Calculated properties

Q: What does r2SCAN with semicore states give for an In atom (bonded to 6 O at 2.10 to 2.50 Å) in low-density non-crystalline InGaZnO4 (mass density 5.24 g/cm³) (defect-free, quenched sample 2) (remark: such values missed their lab check, which had only other elements; a learned potential made the glass)?
A: The ¹¹⁵In NMR quadrupolar coupling parameter C_Q is -257 MHz.

Q: What does optB88-vdW//r2SCAN+rVV10 give for the reaction O-[C4H12NSi]* + HfCpCl3 → O-Hf(C5H5)Cl2* + [C4H12NSi]Cl (HfCpCl3 = trichloro(cyclopentadienyl)hafnium) at a full inhibitor layer of bis(dimethylamino)dimethylsilane (bound by SiMe2(NMe2)2 + H* → SiC4H12N* + C2H7N; 1.7 per nm²) on a-HfO2 (6.7 OH/nm²) (1.19 nm² cell) (remark: not checked against measurements; an unconfirmed saddle; one patch of a glass that a learned potential made)?
A: The energy of the transition state with respect to the separated reactants is 1.27 eV and the ETS − EIS, with the adsorbed state as initial state (IS) is 2.00 eV.

Q: What does PBEsol on HSE06 geometries give for Ge on Si's site next to P on Si's site in α-quartz SiO2 (space group P3221) (charge 0, spin 1/2, about C1 symmetry, nucleus: Ge with 4 O at 1.78 to 2.12 Å, part of the defect and with the most spin) (remark: this charge is never the stable one; the isotropic part lacks core polarization)?
A: The isotropic hyperfine coupling A_iso of the ⁷³Ge nucleus is -834 MHz and the ⁷³Ge anisotropic hf coupling A_aniso (A∥ = A_iso + 2A_aniso) is -13.1 MHz.

Q: What does transition-state theory on r2SCAN+rVV10 give for HfI4 adsorbed on a full inhibitor layer of butanal (bound by butanal → C4H8O*; 0.9 per nm²) on amorphous Si3N4 with 4.3 NH2 and 4.3 NH per nm² (1.16 nm² cell, gas at 10 Pa) (remark: not checked against measurements; one patch of a glass that a learned potential made; the slab has a lower form; with estimated vibrations)?
A: The common logarithm of the fraction of sites occupied by the intact molecule at equilibrium at 250 °C, disregarding reactions is 0.0.

Task: estimate the r2SCAN+rVV10 result for the band of the antisymmetric C-H stretch of CH3 bonded to Si (2 modes per cell) at the reacting site after the step SiH3CH3(g) → SiH2CH3* + H* (at two bonded surface atoms (bare Si and bare Si)) on otherwise H-covered Si(110) (1.3 nm² cell) (remark: the product may have lower forms).
Answer: intensity-weighted mean harmonic frequency 3108 1/cm, Morse estimate of the anharmonic vibrational wave number 2980 1/cm and harmonic frequency with H replaced by D 2300 1/cm

Q: What does ωB97M-V//r2SCAN+rVV10 give for the reaction Hf(acac)2* + F* + Hacac(g) → Hf(acac)3* + HF(g) at a top Hf atom (originally bonded to 6 F) on HfF4 in the amorphous phase (1.39 nm² cell) (remark: not checked against measurements; a state may be metastable; crowded by its periodic images; includes a rearrangement of the surface; one site of one small amorphous model)?
A: The ΔE of ligand uptake is 0.24 eV.

Task: estimate the rev-vdW-DF2 result for an interstitial Ga atom located within the sheet of suspended monolayer GaTe (remark: the same atoms are lower as another defect; one charge is never the lowest in HSE06 (negative U); such values missed their lab check).
Answer: (0/+) charge transition level above the VBM 1.06 eV, donor ionization energy (0/+) 0.39 eV, absolute (+1/0) transition level (vacuum level = 0) -4.44 eV, acceptor ionization energy (−/0) 0.99 eV, (−/0) charge transition level below the CBM 0.46 eV and absolute (0/-1) transition level (vacuum level = 0) -4.51 eV

Task: estimate the r2SCAN result for As on Al's site in wurtzite AlN (space group P63mc).
Answer: Bader charge of the As atom in charge state +2 2.25 e, Bader charge of the As atom in charge state 0 1.30 e, Bader charge of the As atom in charge state -1 0.72 e and Bader charge of the As atom in charge state -2 0.17 e

Q: What does RPBE ΔSCF on r2SCAN+rVV10 geometries give for an N atom (in H3N2; bonded to H and N, and to 2 Ir of the surface) of the adsorbed product of the step N2H4 → NHNH2* + H* (N2H4 dissociates at a bond to H) on adsorbate-free Ir(111) (coverage 0.98 per nm²) (remark: not checked against measurements; the product may have lower forms)?
A: The N 1s binding energy shift with respect to N bound to 2 H and another N in gaseous N2H4 (adsorbate-free surface's work function added) is -0.87 eV.

Task: estimate the scalar-relativistic LDA result for a pair of neutral S and Rh atoms in vacuum (lowest electronic state found, head-on collision, by centre-of-mass energy) (remark: not checked against measurements).
Answer: apsis of the collision at 1 eV 1.536 Å, apsis of the collision at 3 eV 1.490 Å, apsis of the collision at 10 eV 1.380 Å, apsis of the collision at 30 eV 1.215 Å, apsis of the collision at 100 eV 0.993 Å and apsis of the collision at 300 eV 0.783 Å

Task: estimate the PBEsol + Boltzmann transport result for hcp Ru(11-20) roughened by a two-layer-high mound of about one monolayer of its own atoms (80 Å² surface cell) (remark: the same calculation in r2SCAN missed its lab check).
Answer: surface diffuseness 1 − p (0 = fully specular) 0.802, excess resistivity × film thickness per surface, thick-film limit, mean over current directions 6.21 μΩ cm nm, surface-scattering contribution to the resistivity–thickness product per surface, thick-film limit, current along [0001] 3.60 μΩ cm nm and surface-scattering contribution to the resistivity–thickness product per surface, thick-film limit, current along [1-100] 8.81 μΩ cm nm

Q: What does HSE06+rVV10 on r2SCAN+rVV10 geometries give for Co adatom on free-standing 1L 1H-MoSe2 with one top-face Se atom exchanged for O (where it lands from above, in a periodic sheet of 81 atoms)?
A: The ε_HOMO relative to E_vac on the atom's side is -4.38 eV and the E_LUMO vs. vacuum level on the side with the atom is -3.83 eV.

Q: What does r2SCAN give for the (111) molybdenum surface (space group Im-3m) (15.5 Å slab, relaxed in the 1×1 cell, cut between atomic planes 0.91 Å apart, for the Mo atom 0.71 Å below the outermost atom)?
A: The out-of-plane displacement Δz from the bulk site (positive outward) is -0.08 Å, the in-plane displacement from the bulk position is 0.00 Å, the net Bader charge is -0.16 e and the nearest-neighbor Mo-Mo distance is 2.614 Å.

Task: estimate the PBEsol result for the band of the Al-O stretch of OH bonded to two Al and Hf (mixed with the motion of the slab's own bonds; skeletal bend at Al bonded to six O; one mode per cell) at the reacting site before the step O-HfCl3* + H2O → O-HfCl2(OH)* + HCl (earlier: HfCl4 binds at O-H and loses Cl as HCl) on hydroxylated α-Al2O3(0001) with a bridging OH density of 15.3 nm⁻² (1.4 nm² cell).
Answer: average length of the stretching bonds 1.867 Å

Task: estimate the r2SCAN result for interstitial H near the interface of amorphous SiO2 on amorphous InGaZnO4 (model 2) (3.1 Å into the amorphous InGaZnO4 from interface 1, bonded to 1 O at charge +1, bonded to 1 Zn at charge -1) (remark: one site in one model; shallow levels aren't counted).
Answer: equilibrium charge state over the entire bandgap of amorphous InGaZnO4 1 e

Q: What does HSE06 (partly with r2SCAN force constants) + T-matrix and Boltzmann transport give for a carbon atom occupying a magnesium lattice site in magnesium oxide (charge -2, 2 unpaired electrons, C relaxed off the site, like an interstitial beside a vacancy, no free-carrier scattering, 1e20 defects/cm³) (remark: the same calculation in r2SCAN missed its lab check on dopants that give free carriers; leaves out scattering by the defect's spin or reorientation)?
A: The mode-averaged phonon scattering rate at 2 THz due solely to defect-induced mass disorder is 0.023 ns⁻¹, the mode-averaged phonon scattering rate at 3 THz due solely to defect-induced mass disorder is 0.12 ns⁻¹, the mode-averaged phonon scattering rate at 4 THz due solely to defect-induced mass disorder is 0.37 ns⁻¹, the mode-averaged phonon scattering rate at 6 THz due solely to defect-induced mass disorder is 2.0 ns⁻¹, the mode-averaged phonon scattering rate at 8 THz due solely to defect-induced mass disorder is 8.5 ns⁻¹ and the mode-averaged phonon scattering rate at 12 THz due solely to defect-induced mass disorder is 14 ns⁻¹.

Task: estimate the PBEsol ΔSCF on r2SCAN geometries result for an arsenic monovacancy in aluminum arsenide (charge +1, atom: Al with 3 As at 2.46 Å, 2.4 Å from the defect) (remark: such values missed their lab check, which had only other elements).
Answer: Al 2p core-level shift (CLS) referenced to the ideal bulk crystal 0.42 eV

Task: estimate the HSE06 + Boltzmann transport with a constant mean free path result for Ti2Ga3 (space group P4/m) (r2SCAN structure) (remark: the same calculation in r2SCAN missed its lab check; the mean Hall coefficient's sign depends on the scattering that is assumed).
Answer: ordinary Hall effect (OHE) coefficient in a weak a-axis magnetic field at 295 K (negative for electrons) 2.55 ×10⁻¹⁰ m³/C, 295 K low-field ordinary Hall coefficient (B along c, electrons negative, holes positive) -1.25 ×10⁻¹⁰ m³/C and ordinary Hall coefficient R0 in the weak-field limit at 295 K, averaged over directions (negative for electron-like carriers) 1.28 ×10⁻¹⁰ m³/C

Q: What does HSE06 give for the O2 interstitial in amorphous In-Ga oxide with a cation ratio of In:Ga = 2:1 (at a site beside a void where it rests at charge 0 as a triplet O2 molecule, with O bonded to Ga at 2.33 Å, and O bonded to In at 2.41 Å) (remark: a learned potential made the glass; not checked against measurements, and a related check on crystals missed; one site in one model)?
A: The (−/0) charge transition level below the CBM is 1.25 eV.

Task: estimate the r2SCAN+rVV10 result for the reaction O-H* + Hf(NMe2)4 → O-Hf(NMe2)3* + HNMe2 (Hf(NMe2)4 = tetrakis(dimethylamido)hafnium) at a full inhibitor layer of trimethoxy(propyl)silane (bound by Si(nPr)(OMe)3 + H* → SiC5H13O2* + CH4O; 1.8 per nm²), less one molecule per cell, on TiN(111), with a full layer of O in the places of the next N, and H on one O in three (1.62 nm² cell) (remark: not checked against measurements; other bonds change too).
Answer: overall reaction energy, separated reactants to separated products -3.52 eV

Q: What does PBEsol ΔSCF on r2SCAN+rVV10 geometries give for an F atom (in F5Mo; bonded to Mo, and to Ti of the surface; F-Mo 2.21 Å, F-surface Ti 1.92 Å) of reacted MoF6 (split into F5MoO (with O from the slab, on Ti) and F (on Ti)) on hydroxylated anatase TiO2 (001) facet with 4.7 singly coordinated OH groups per nm² (coverage 0.78 per nm²) (remark: not checked against measurements; the real surface's full reconstruction is left out; other products may be lower)?
A: The F 1s CLS vs. Mo-bonded F in gas-phase MoF6 is -2.44 eV.

Q: What does LAK on r2SCAN geometries give for an O atom (bonded to 3 Ga; to 2 Ga and 1 Zn without the defect; 2.36 Å from the defect) at interstitial H (charge -1; as a hydroxyl; nearest metals Ga at 2.3 Å, In at 2.4 Å, Ga at 2.6 Å, Zn at 2.6 Å and In at 2.6 Å) in amorphous In-Ga-Zn oxide (In:Ga:Zn = 1:2:1) (remark: such values missed their lab check; a learned potential made the glass; metals trap two of the electrons, and in HSE06 such forms are almost never as stable as charge +1; includes a lasting rearrangement of the glass)?
A: The ¹⁷O quadrupolar coupling constant C_Q is 3.80 MHz.

Q: What does CCSD(T)//ωB97X-D3(BJ) give for the gas-phase ion-pair formation e⁻ + HOCO → CO2⁺ + H⁻ + e⁻ (parent molecule: hydroxyformyl radical) (remark: not checked against measurements)?
A: The thermochemical threshold at 0 K is 12.96 eV.